Formula & Symmetry & System & Method & Remark & Result \\
\hline
zinc-blende InP & F-43m & Bi on In's site, charge +2 & r2SCAN & - & ⟨q$_{Bader}$⟩ over 4 P atoms at 2.6 Å from the defect centre -0.70 e; ⟨q$_{Bader}$⟩ over 11 In atoms at 4.2 Å from the defect centre 0.82 e \\
amorphous Al$_{2}$O$_{3}$ with 7.2 OH groups/nm² & - & P atom (bonded to 3 O and C) of intact adsorbed BuPO3H2, coverage = 0.45/nm2 & r2SCAN on r2SCAN+rVV10 geometries & one small patch, and a learned potential made the glass; the surface is metastable, as it has a lower form & atoms-in-molecules (AIM) charge on P in the ground state 3.50 e; net Bader charge of the core-ionized phosphorus atom, core-hole charge included 2.81 e; change in adsorbate Bader electron population from the ground state to the core-hole state (overestimates electron transfer) 0.14 \\
zinc-blende GaP & F-43m & Tc on Ga's site, charge 0, atom: P with 1 Tc at 2.29 Å and 3 Ga at 2.38 Å, 2.3 Å from the defect & r2SCAN & - & QTAIM atomic charge of P in the ground state -0.67 e; Δq$_{Bader}$(P) relative to the pristine bulk 0.13 e \\
elemental rhodium (Rh) & Fm$\bar{3}$m & brittle cleavage along a (111) sheet of P solutes occupying Rh lattice sites, phosphorus sheet concentration 4.0/nm², equivalent to 1 in every 4 primitive planar cells, neutral supercell, to be split at an interlayer distance of 2.19 Å, P in the still intact crystal & r2SCAN & - & Bader charge on P 0.06 e; shortest P-Rh interatomic distance 2.333 Å; length increase ΔL perpendicular to the sheet 0.00 Å \\
ZrSiO4 & I41/amd & P on Si's site, charge -1, atom: P with 3 O at 1.56 to 1.59 Å and 1 Si at 2.32 Å, part of the defect & r2SCAN & - & QTAIM atomic charge of P in the ground state 2.30 e \\
P on W's site in amorphous Ta40W35Si25 & - & mean over sites & r2SCAN & a learned potential made the glass & Bader charge of P -1.25 e; P Bader volume 16.9 Å³; magnetic moment on P 0 μB; distance from P to its nearest neighbor 2.44 Å \\
Ru & P63/mmc & P on Ru's site, 96-site supercell & r2SCAN & - & Bader charge on P -0.35 e; shortest P-Ru interatomic distance 2.63 Å; distance of the phosphorus atom from its nominal lattice position 0.00 Å; coordination number of P 12; Ω$_{rel}$ -1.3 Å³; algebraically smallest principal value of the double-force tensor -2.8 eV \\
Ta & Im-3m & interstitial P, most stable site, P next to 6 Ta & r2SCAN & - & Bader charge on P -1.67 e; V$_{Bader}$(P) 16.5 Å³ \\
an extra P atom in amorphous Ta50C25N25 & - & relaxed from the largest voids, mean over sites & r2SCAN & a learned potential made the glass & Bader charge of P at the saddle point of the lowest-barrier hop -0.61 e; atoms-in-molecules (AIM) volume of P at the saddle of the easiest diffusion jump 16.2 Å³; on-site magnetic moment of phosphorus at the saddle point of the lowest-activation-energy hop 0 μB; closest-atom distance from P at the transition state of the lowest-barrier diffusion hop 1.93 Å \\
moly disilicide (MoSi$_{2}$) & I4/mmm & brittle cleavage along a (001) sheet of P solutes occupying Si lattice sites, C11b structure with 2.44 P atoms per nm² (equivalently 1 per 4 2D primitive cells), neutral cell, separation between planes 1.33 Å apart, both faces terminated by Si, relaxed fracture surface with P on it & r2SCAN & - & Bader charge on P -0.65 e; shortest P-Si interatomic distance 2.472 Å; P height above the topmost host atom -0.06 Å \\
rhodium monosilicide (RhSi) & Pnma & V_Si–P complex, P coordination: 6 Rh + 2 Si & r2SCAN & - & Bader charge on P -0.08 e; V$_{Bader}$(P) 13.2 Å³ \\